{"compound": "aqueous [Cr(CH3N5)(OH)(H2O)4]²⁺", "system": "octahedral, quartet, ligand bound by 1 ring N, protonated at ring N; ligand, in any protonation state: 5-aminotetrazolate", "method": "B3LYP-D4/C-PCM with 12 explicit outer waters", "mean coordination bond length ⟨Cr–N(ring)⟩ [Å]": 2.054, "average Cr–O(hydroxide) bond length [Å]": 1.908, "mean Cr–O(aqua) distance [Å]": 2.028, "hydrogen-bond number NHB (donor: solute, acceptor: outer waters)": 9, "number of solute–outer water hydrogen bonds with the solute as acceptor": 2}